{"compound": "KNdTe2 (0001)/GaAs (111)B heterojunction, lattice match 2", "method": "r2SCAN+rVV10 with HSE06 band edges", "remark": "4f levels left out", "VBM of KNdTe2 relative to GaAs [eV]": -0.425, "CBM of KNdTe2 relative to GaAs [eV]": -0.142}
{"compound": "TiIrGe", "space_group": "Pnma, No. 62", "method": "DFT-r2SCAN", "modulus of rigidity [GPa]": 82, "Young's modulus E [GPa]": 217}
{"compound": "TiC (100)/ZnGa2Te4 (100) interface", "method": "r2SCAN+rVV10 with HSE06 band edges", "remark": "this method failed a lab check: a barrier's change between two metals on one substrate", "electron injection barrier [eV]": 0.198, "hole injection barrier [eV]": 1.34}
{"compound": "ErMg (100) on a BaSiN2 (010) substrate", "method": "r2SCAN+rVV10", "remark": "this method failed a lab check: work of separation", "work of separation [J m⁻²]": 0.631}
{"compound": "BeSe (110)/Al4CO4 (110) heterojunction", "method": "r2SCAN+rVV10 with HSE06 band edges", "VBM of BeSe relative to Al4CO4 [eV]": 0.748, "CBM of BeSe relative to Al4CO4 [eV]": -1.12}
{"compound": "Sr3SiO5 (101) on a hexagonal MoTe2 (0001) substrate", "method": "r2SCAN+rVV10", "work of separation [J m⁻²]": 0.470, "shortest interatomic distance across the interface [Å]": 2.89, "interface dipole (ID) [eV]": -0.407}
{"compound": "Pm-3n Nb3Te(100) on Pnma Sb2S3(100)", "method": "r2SCAN+rVV10", "remark": "this method failed a lab check: work of separation", "work of separation [J m⁻²]": 2.87}
{"compound": "R-3c LaAlO3(11-20) on Fm-3m BaF2(110)", "method": "r2SCAN+rVV10", "work of separation [J m⁻²]": 0.907, "shortest interatomic distance across the interface [Å]": 1.90, "interface dipole (ID) [eV]": 2.75}
{"compound": "Hf3Lu on top of a-SiO2", "method": "DFT-r2SCAN", "remark": "a learned potential made the glass", "effective work function of the metal on the dielectric [eV]": 3.41, "vacuum work function of the separated metal slab [eV]": 3.01, "unrelaxed work of separation [J m⁻²]": 3.26}
{"compound": "Zr2PbC", "space_group": "P63/mmc", "method": "DFT-r2SCAN", "modulus of rigidity [GPa]": 76, "Young's modulus E [GPa]": 190}
{"compound": "P42/mnm GeO2(100) on Pnma BiF3(100)", "method": "r2SCAN+rVV10", "work of separation [J m⁻²]": 0.753, "shortest interatomic distance across the interface [Å]": 1.83, "interface dipole (ID) [eV]": 0.755}
{"compound": "a-Si0.7Zr0.3O2–4H-SiC interface", "method": "DFT-r2SCAN", "remark": "a learned potential made the glass", "volumetric mass density of the gate dielectric [g/cm3]": 2.93, "gate dielectric optical permittivity ε_opt": 2.62}